Simulation summary

We ran r2SCAN+rVV10 on MgCd₇Te₈ (F4̄3m) and found that its constant-volume specific heat capacity at 298 K is 0.212 J/(g K).
When Ca₆Sn₂NF (Fm3̄m) is calculated with DFT-r2SCAN, the constant-volume specific heat capacity at 298 K is 0.450 J/(g K).
When monazite-type CaSeO4 (P21/c) is calculated with DFT-r2SCAN, the constant-volume specific heat capacity at 298 K is 0.603 J/(g K).
When CuZnP₂O₇ (P1̄) is calculated with DFT-r2SCAN, the constant-volume specific heat capacity at 298 K is 0.595 J/(g K).
We ran DFT-r2SCAN on Ca₂TeO₅ (C2/c) and found that its constant-volume specific heat capacity at 298 K is 0.528 J/(g K).
We ran DFT-r2SCAN on NdY3S6 (P21/m) and found that its constant-volume specific heat capacity at 298 K is 0.381 J/(g K).
We ran DFT-r2SCAN on Li₃BS₃ (Pnma) and found that its constant-volume specific heat capacity at 298 K is 1.10 J/(g K).
We ran DFT-r2SCAN on Ag2Sc2TiS6 (P-31m) and found that its constant-volume specific heat capacity at 298 K is 0.460 J/(g K).
When jadeite (NaAlSi₂O₆) (C2/c) is calculated with DFT-r2SCAN, the constant-volume specific heat capacity at 298 K is 0.787 J/(g K).
We ran DFT-r2SCAN on Mn₂AlCr₃S₈ (R3̄m) and found that its constant-volume specific heat capacity at 298 K is 0.558 J/(g K).
When LuTa₃O₉ (Pnma) is calculated with DFT-r2SCAN, the constant-volume specific heat capacity at 298 K is 0.280 J/(g K).
We ran r2SCAN+rVV10 on Pt₂SnO₆ (C2/m) and found that its constant-volume specific heat capacity at 298 K is 0.263 J/(g K).
When CoWO₃F₂ (Cmcm) is calculated with r2SCAN+U, the constant-volume specific heat capacity at 298 K is 0.414 J/(g K).
We ran r2SCAN+rVV10 on AgCd2GaSe2S2 (Cm) and found that its constant-volume specific heat capacity at 298 K is 0.301 J/(g K).
We ran DFT-r2SCAN on YF3 (Pm-3m) and found that its constant-volume specific heat capacity at 298 K is 0.600 J/(g K).
We ran r2SCAN+U on groutite (MnO(OH)) and found that its constant-volume specific heat capacity at 298 K is 0.676 J/(g K).